According to DFT (r2SCAN), polar orthorhombic (Pca21) HfO2 with Ba on 6.25% of the cation sites and Mo on 6.25% of the cation sites (stress-free, one quasi-random Hf28Ba2Mo2O64 cell, uniform polarization reversal with the polar and spacer layers swapping roles) (remark: the same calculation in r2SCAN+rVV10 missed its lab check; real films switch at far lower fields) has a theoretical intrinsic coercivity from the steepest slope of the polarization-reversal path, forward of 3.4 MV/cm and an E_c (intrinsic, max. path slope, backward) of 6.5 MV/cm.
At the r2SCAN+rVV10 level, Pca21 ZrO2 with N replacing 3.12% of the anions and H replacing 3.12% of the anions (Zr32O60N2H2 cell relaxed to zero stress, spatially uniform P reversal passing through the tetragonal configuration) (remark: this method missed its lab check; real films switch at far lower fields) shows a theoretical intrinsic coercivity from the steepest slope of the polarization-reversal path, forward of 9.7 MV/cm and an E_c (intrinsic, max. path slope, backward) of 9.6 MV/cm.
At the r2SCAN+rVV10 level, polar orthorhombic (Pca21) Hf0.5Zr0.5O2 with Ce on 6.25% of the cation sites ((001) film at +3% biaxial strain, one quasi-random Hf15Zr15Ce2O64 cell, uniform polarization reversal with oxygen crossing the cation planes, through Pbcm) (remark: this method missed its lab check; real films switch at far lower fields) shows a theoretical intrinsic coercivity from the steepest slope of the polarization-reversal path, forward of 14.4 MV/cm and an E_c (intrinsic, max. path slope, backward) of 14.4 MV/cm.
At the DFT (LDA) level, polar orthorhombic (Pca21) HfO2 with Mg on 3.12% of the cation sites and compensating vacancies on 1.56% of the O sites (ε = +2% (biaxial), (001) film, Hf31MgO63 SQS supercell, uniform P reversal, oxygen moving across the cation planes via a Pbcm structure) (remark: the same calculation in r2SCAN+rVV10 missed its lab check; real films switch at far lower fields) shows a theoretical intrinsic coercivity from the steepest slope of the polarization-reversal path, forward of 16.8 MV/cm and an E_c (intrinsic, max. path slope, backward) of 16.9 MV/cm.
According to DFT-PBEsol, ZrO2 (Pca2₁) doped with Ti at 12.5% of the cation sublattice (ε = -2% (biaxial), (001) film, Zr28Ti4O64 SQS supercell, uniform P reversal, oxygen moving across the cation planes via a Pbcm structure) (remark: the same calculation in r2SCAN+rVV10 missed its lab check; real films switch at far lower fields) has a theoretical intrinsic coercivity from the steepest slope of the polarization-reversal path, forward of 11.6 MV/cm and an E_c (intrinsic, max. path slope, backward) of 11.5 MV/cm.
According to DFT (r2SCAN), the polar Pca2₁ phase of HfO2 with 6.25 cat.% Y and 6.25 cat.% Ta (ε = 0% (biaxial), (001) film, Hf28Y2Ta2O64 SQS supercell, uniform P reversal, oxygen moving across the cation planes via a Pbcm structure) (remark: the same calculation in r2SCAN+rVV10 missed its lab check; real films switch at far lower fields) has a theoretical intrinsic coercivity from the steepest slope of the polarization-reversal path, forward of 18.7 MV/cm and an E_c (intrinsic, max. path slope, backward) of 18.6 MV/cm.
According to DFT (r2SCAN), La,Ce-codoped polar orthorhombic (Pca2_1) Hf0.5Zr0.5O2 with La on 6.25% and Ce on 3.12% of the cation sites and compensating vacancies on 1.56% of the O sites (0 GPa, one Zr15Hf14La2CeO63 quasirandom supercell, spatially uniform +P to −P switching, tetragonal pathway) (remark: the same calculation in r2SCAN+rVV10 missed its lab check; the tetragonal structure is distorted; real films switch at far lower fields) has a theoretical intrinsic coercivity from the steepest slope of the polarization-reversal path, forward of 16.0 MV/cm and an E_c (intrinsic, max. path slope, backward) of 9.5 MV/cm.
At the DFT (r2SCAN) level, magnesium- and silicon-codoped wurtzite GaN, with 8.33% and 8.33% of cation sites occupied, respectively (film orientation (0001), biaxial strain -2%, one Ga40Mg4Si4N48 SQS, switching path: uniform, via layered hexagonal) (remark: the same calculation in r2SCAN+rVV10 missed its lab check; real films switch at far lower fields) shows a theoretical intrinsic coercivity from the steepest slope of the polarization-reversal path, forward of 49.8 MV/cm and an E_c (intrinsic, max. path slope, backward) of 51.3 MV/cm.
According to DFT (r2SCAN), polar orthorhombic (Pca21) HfO2 with Na on 6.25% of the cation sites and compensating vacancies on 4.69% of the O sites (unstressed, one Hf30Na2O61 SQS, uniform polarization inversion, SA-type oxygen displacement across the cation planes, Pbcm structure on the path) (remark: the same calculation in r2SCAN+rVV10 missed its lab check; real films switch at far lower fields) has a theoretical intrinsic coercivity from the steepest slope of the polarization-reversal path, forward of 24.8 MV/cm and an E_c (intrinsic, max. path slope, backward) of 19.8 MV/cm.
According to r2SCAN+rVV10, HfO2 (Pca2₁) doped with Ti at 12.5% of the cation sublattice (ε = -2% (biaxial), (111) film, Hf28Ti4O64 SQS supercell, uniform P reversal, oxygen moving across the cation planes via a Pbcm structure) (remark: this method missed its lab check; real films switch at far lower fields) has a theoretical intrinsic coercivity from the steepest slope of the polarization-reversal path, forward of 14.4 MV/cm and an E_c (intrinsic, max. path slope, backward) of 14.0 MV/cm.
At the DFT-PBEsol level, the polar Pca2₁ phase of HfO2 with 6.25 cat.% Ba and 12.5 cat.% Nb (0 GPa, one Hf26Nb4Ba2O64 quasirandom supercell, spatially uniform +P to −P switching, tetragonal pathway) (remark: the same calculation in r2SCAN+rVV10 missed its lab check; real films switch at far lower fields) shows a theoretical intrinsic coercivity from the steepest slope of the polarization-reversal path, forward of 12.2 MV/cm and an E_c (intrinsic, max. path slope, backward) of 13.1 MV/cm.
At the DFT-PBEsol level, layer-ordered wurtzite AlN with all dopants in every second basal plane (Mg on 12.5% and Hf on 12.5% of all cation sites) (σ = 0, Al36Mg6Hf6N48 cell, uniform +P → layered hexagonal → −P switching) (remark: the same calculation in r2SCAN+rVV10 missed its lab check; real films switch at far lower fields) shows a theoretical intrinsic coercivity from the steepest slope of the polarization-reversal path, forward of 18.7 MV/cm and an E_c (intrinsic, max. path slope, backward) of 18.6 MV/cm.
According to DFT-PBEsol, polar orthorhombic (Pca21) Hf0.5Zr0.5O2 with Sr on 3.12% of the cation sites and compensating vacancies on 1.56% of the O sites (ε = +2% (biaxial), (001) film, Zr16Hf15SrO63 SQS supercell, uniform P reversal, oxygen moving across the cation planes via a Pbcm structure) (remark: the same calculation in r2SCAN+rVV10 missed its lab check; real films switch at far lower fields) has a theoretical intrinsic coercivity from the steepest slope of the polarization-reversal path, forward of 16.1 MV/cm and an E_c (intrinsic, max. path slope, backward) of 16.1 MV/cm.
According to DFT (r2SCAN), calcium- and silicon-codoped wurtzite Al0.75Sc0.25N, with 4.17% and 4.17% of cation sites occupied, respectively (zero pressure, single Al32Sc12Si2Ca2N48 SQS realization, uniform (no nucleation or domain walls) switching through the layered hexagonal structure) (remark: the same calculation in r2SCAN+rVV10 missed its lab check; real films switch at far lower fields) has a theoretical intrinsic coercivity from the steepest slope of the polarization-reversal path, forward of 20.7 MV/cm and an E_c (intrinsic, max. path slope, backward) of 18.3 MV/cm.
At the DFT (LDA) level, beryllium- and zirconium-codoped wurtzite GaN, with 4.17% and 4.17% of cation sites occupied, respectively (zero pressure, single Ga44Be2Zr2N48 SQS realization, uniform (no nucleation or domain walls) switching through the layered hexagonal structure) (remark: the same calculation in r2SCAN+rVV10 missed its lab check; real films switch at far lower fields) shows a theoretical intrinsic coercivity from the steepest slope of the polarization-reversal path, forward of 34.9 MV/cm and an E_c (intrinsic, max. path slope, backward) of 34.4 MV/cm.
According to r2SCAN+rVV10, ZrO2 (Pca2₁) doped with Ce at 12.5% of the cation sublattice (ε = -2% (biaxial), (001) film, Zr28Ce4O64 SQS supercell, uniform P reversal, oxygen moving across the cation planes via a Pbcm structure) (remark: this method missed its lab check; real films switch at far lower fields) has a theoretical intrinsic coercivity from the steepest slope of the polarization-reversal path, forward of 13.9 MV/cm and an E_c (intrinsic, max. path slope, backward) of 12.9 MV/cm.
According to DFT (LDA), polar orthorhombic (Pca21) HfO2 with Be on 3.12% of the cation sites and compensating vacancies on 1.56% of the O sites (ε = 0% (biaxial), (111) film, Hf31BeO63 SQS supercell, uniform P reversal, oxygen moving across the cation planes via a Pbcm structure) (remark: the same calculation in r2SCAN+rVV10 missed its lab check; real films switch at far lower fields) has a theoretical intrinsic coercivity from the steepest slope of the polarization-reversal path, forward of 26.7 MV/cm and an E_c (intrinsic, max. path slope, backward) of 18.8 MV/cm.
At the DFT (r2SCAN) level, calcium- and zirconium-codoped wurtzite GaN, with 16.7% and 16.7% of cation sites occupied, respectively (film orientation (0001), biaxial strain -2%, one Ga32Ca8Zr8N48 SQS, switching path: uniform, via layered hexagonal) (remark: the same calculation in r2SCAN+rVV10 missed its lab check; real films switch at far lower fields) shows a theoretical intrinsic coercivity from the steepest slope of the polarization-reversal path, forward of 31.4 MV/cm and an E_c (intrinsic, max. path slope, backward) of 36.0 MV/cm.
At the DFT (r2SCAN) level, Hf0.25Zr0.75O2 (Pca2₁) doped with Si at 6.25% of the cation sublattice (unstressed, one Zr23Hf7Si2O64 SQS, uniform polarization inversion, SA-type oxygen displacement across the cation planes, Pbcm structure on the path) (remark: the same calculation in r2SCAN+rVV10 missed its lab check; a more distorted form of the stress-free polar phase is lower; real films switch at far lower fields) shows a theoretical intrinsic coercivity from the steepest slope of the polarization-reversal path, forward of 18.7 MV/cm and an E_c (intrinsic, max. path slope, backward) of 18.2 MV/cm.
According to r2SCAN+rVV10, polar orthorhombic (Pca21) Hf0.5Zr0.5O2 ((011) film at -1% biaxial strain, one quasi-random Hf16Zr16O64 cell, uniform polarization reversal with the polar and spacer layers swapping roles) (remark: this method missed its lab check; real films switch at far lower fields) has a theoretical intrinsic coercivity from the steepest slope of the polarization-reversal path, forward of 14.2 MV/cm and an E_c (intrinsic, max. path slope, backward) of 14.3 MV/cm.
At the DFT (r2SCAN) level, polar orthorhombic (Pca21) Hf0.25Zr0.75O2 with Mg on 3.12% of the cation sites and compensating vacancies on 1.56% of the O sites (0 GPa, one Zr24Hf7MgO63 quasirandom supercell, spatially uniform +P to −P switching, tetragonal pathway) (remark: the same calculation in r2SCAN+rVV10 missed its lab check; real films switch at far lower fields) shows a theoretical intrinsic coercivity from the steepest slope of the polarization-reversal path, forward of 10.1 MV/cm and an E_c (intrinsic, max. path slope, backward) of 8.1 MV/cm.
According to DFT (r2SCAN), substoichiometric polar Pca2_1 ZrO2 with uncompensated oxygen vacancies occupying 1.56% of the O sublattice ((111) film, 0% biaxial strain, Zr32O63 supercell, uniform switching with O crossing the cation planes via Pbcm) (remark: the same calculation in r2SCAN+rVV10 missed its lab check; real films switch at far lower fields) has a theoretical intrinsic coercivity from the steepest slope of the polarization-reversal path, forward of 14.2 MV/cm and an E_c (intrinsic, max. path slope, backward) of 14.3 MV/cm.
According to DFT (LDA), polar orthorhombic (Pca21) Hf0.75Zr0.25O2 with Mg on 6.25% of the cation sites and compensating vacancies on 3.12% of the O sites (stress-free, one quasi-random Hf23Zr7Mg2O62 cell, uniform polarization reversal with the polar and spacer layers swapping roles) (remark: the same calculation in r2SCAN+rVV10 missed its lab check; real films switch at far lower fields) has a theoretical intrinsic coercivity from the steepest slope of the polarization-reversal path, forward of 10.9 MV/cm and an E_c (intrinsic, max. path slope, backward) of 4.6 MV/cm.
At the DFT-PBEsol level, polar orthorhombic (Pca21) Hf0.5Zr0.5O2 with Y on 12.5% of the cation sites and Mo on 6.25% of the cation sites (stress-free, one quasi-random Hf13Zr13Y4Mo2O64 cell, uniform polarization reversal with oxygen crossing the cation planes, through Pbcm) (remark: the same calculation in r2SCAN+rVV10 missed its lab check; real films switch at far lower fields) shows a theoretical intrinsic coercivity from the steepest slope of the polarization-reversal path, forward of 17.8 MV/cm and an E_c (intrinsic, max. path slope, backward) of 18.0 MV/cm.
According to DFT (LDA), wurtzite Zn0.67Mg0.33O with Ti on 4.17% of the cation sites and compensating vacancies on 4.17% of the cation sites (stress-free, one quasi-random Zn28Mg16Ti2O48 cell, uniform polarization reversal through the layered hexagonal structure) (remark: the same calculation in r2SCAN+rVV10 missed its lab check; real films switch at far lower fields) has a theoretical intrinsic coercivity from the steepest slope of the polarization-reversal path, forward of 3.6 MV/cm and an E_c (intrinsic, max. path slope, backward) of 6.0 MV/cm.
According to r2SCAN+rVV10, polar orthorhombic (Pca21) HfO2 with Gd on 6.25% of the cation sites and compensating vacancies on 1.56% of the O sites ((001) film at -1% biaxial strain, one quasi-random Hf30Gd2O63 cell, uniform polarization reversal with the polar and spacer layers swapping roles) (remark: this method missed its lab check; real films switch at far lower fields) has a theoretical intrinsic coercivity from the steepest slope of the polarization-reversal path, forward of 15.0 MV/cm and an E_c (intrinsic, max. path slope, backward) of 10.1 MV/cm.
According to r2SCAN+rVV10, polar orthorhombic (Pca21) ZrO2 with Er on 6.25% of the cation sites and compensating vacancies on 1.56% of the O sites ((111) thin film, in-plane biaxial strain 0%, one Zr30Er2O63 quasirandom supercell, homogeneous ferroelectric switching with the path passing through the tetragonal polymorph) (remark: this method missed its lab check; real films switch at far lower fields) has a theoretical intrinsic coercivity from the steepest slope of the polarization-reversal path, forward of 7.6 MV/cm and an E_c (intrinsic, max. path slope, backward) of 6.3 MV/cm.
At the DFT-PBEsol level, w-Al0.75Sc0.25N with 6.25% O on the anion sublattice and 2.08% compensating vacancies on the cation sublattice (film orientation (0001), biaxial strain +2%, one Al35Sc12N45O3 SQS, switching path: uniform, via layered hexagonal) (remark: the same calculation in r2SCAN+rVV10 missed its lab check; real films switch at far lower fields) shows a theoretical intrinsic coercivity from the steepest slope of the polarization-reversal path, forward of 15.6 MV/cm and an E_c (intrinsic, max. path slope, backward) of 14.3 MV/cm.
According to r2SCAN+rVV10, the polar Pca2₁ phase of ZrO2 with 3.12 cat.% Mg and 6.25 cat.% Ta (unstressed, one Zr29Ta2MgO64 SQS, uniform polarization inversion, SA-type oxygen displacement across the cation planes, Pbcm structure on the path) (remark: this method missed its lab check; real films switch at far lower fields) has a theoretical intrinsic coercivity from the steepest slope of the polarization-reversal path, forward of 13.5 MV/cm and an E_c (intrinsic, max. path slope, backward) of 13.6 MV/cm.
At the r2SCAN+rVV10 level, the polar Pca2₁ phase of HfO2 with 6.25 cat.% Ba and 6.25 cat.% W (0 GPa, one Hf28Ba2W2O64 quasirandom supercell, spatially uniform +P to −P switching, tetragonal pathway) (remark: this method missed its lab check; real films switch at far lower fields) shows a theoretical intrinsic coercivity from the steepest slope of the polarization-reversal path, forward of 6.1 MV/cm and an E_c (intrinsic, max. path slope, backward) of 6.6 MV/cm.
According to DFT (r2SCAN), the polar Pca2₁ phase of HfO2 with 3.12 cat.% Si and 3.12 cat.% Ce (0 GPa, one Hf30SiCeO64 quasirandom supercell, spatially uniform +P to −P switching, tetragonal pathway) (remark: the same calculation in r2SCAN+rVV10 missed its lab check; the tetragonal structure is distorted; real films switch at far lower fields) has a theoretical intrinsic coercivity from the steepest slope of the polarization-reversal path, forward of 11.7 MV/cm and an E_c (intrinsic, max. path slope, backward) of 11.1 MV/cm.
According to DFT-PBEsol, cadmium-doped wurtzite ZnO (25% of cation sites) (film orientation (0001), biaxial strain +3%, one Zn36Cd12O48 SQS, switching path: uniform, via layered hexagonal) (remark: the same calculation in r2SCAN+rVV10 missed its lab check; real films switch at far lower fields) has a theoretical intrinsic coercivity from the steepest slope of the polarization-reversal path, forward of 14.6 MV/cm and an E_c (intrinsic, max. path slope, backward) of 14.3 MV/cm.